First-principles data

thortveitite-type In2Si2O7, -2.4% uniaxial strain along [010]
functional: G0W0+BSE
n(589 nm) with excitonic effects: 1.843

MgZnO2 (P-6m2), at 8 GPa
functional: HSE06+BSE
n(589 nm) with excitonic effects: 1.949

Ra2ZrSnO6 (Fm-3m, No. 225), +2% biaxial strain in the (001) plane, other dimensions held
functional: HSE06+BSE
n(589 nm) with excitonic effects: 2.217

RbBeCl3 (Cmc21), +0.8% uniaxial strain along [001]
functional: HSE06+BSE
n(589 nm) with excitonic effects: 1.753

ordered Mg2Si0.5Ge0.5O4 (F-43m, No. 216)
functional: HSE06+BSE
n(589 nm) with excitonic effects: 1.787

ordered Mg1.5Zn0.5SnO4 (R-3m, No. 166)
functional: HSE06+BSE
n(589 nm) with excitonic effects: 2.047

H2CdO2 (Cm, No. 8), +2% biaxial strain in the (001) plane
functional: G0W0+BSE
n(589 nm) with excitonic effects: 1.900
experiment: unstrained H2CdO2 (P-3m1): refractive index 1.802 (at 589 nm, middle principal value)

CaGeO3 perovskite (Pnma, No. 62), -2.25% biaxial strain in the (100) plane, other dimensions held
functional: G0W0+BSE
n(589 nm) with excitonic effects: 1.916

monoclinic Ga2O3
functional: HSE06+BSE
n(589 nm) with excitonic effects: 1.975
experiment: refractive index 1.89 (β)

AlB2N3 (Imm2)
functional: G0W0+BSE
n(589 nm) with excitonic effects: 2.144

LuTi2TaO8 (I-4m2, No. 119)
functional: HSE06+BSE
n(589 nm) with excitonic effects: 2.311

BiBr3 (C2/m, No. 12)
functional: HSE06+BSE
n(589 nm) with excitonic effects: 2.604

ordered Mg0.8Zn0.2O (I4/mmm, No. 139), +1.2% biaxial strain in the (001) plane
functional: HSE06+BSE
n(589 nm) with excitonic effects: 1.905

RbAlTe2 (I4/mcm, No. 140)
functional: G0W0+BSE
n(589 nm) with excitonic effects: 2.522

Rb4ClBr3 (Pm-3m), +2.4% uniaxial strain along [110]
functional: HSE06+BSE
n(589 nm) with excitonic effects: 1.757

hexagonal InGaO3 (P63/mmc, No. 194), +2.25% shear strain between [0001] and [11-20]
functional: HSE06+BSE
n(589 nm) with excitonic effects: 2.113